According to DFT-r2SCAN, Ba₃Ni₂Ge₂H₃F [Imm2, orthorhombic] has a ratio of the middle to the lowest plasma frequency of 11.8.